Computed values

With PBEsol, we obtain for Pb3ZrTi2O9 (space group Cm) (biaxially strained by +0.5% in the (001) plane) a cell volume per atom of 13.2 Å³/atom.
Calculations on Y3TiO6 (space group P-62m) (biaxially strained by +1% in the (0001) plane) with r²SCAN yield a cell volume per atom of 17.3 Å³/atom.
Calculations on Pt2SiGe (space group Pmc21) (+0.75% uniaxial strain along [100]) with PBE yield a cell volume per atom of 16.2 Å³/atom.
Calculations on Sc2BiFeO6 (space group Cm) (biaxially strained by +1% in the (001) plane) with PET-OMat-S (machine-learned potential) yield a cell volume per atom of 18.2 Å³/atom.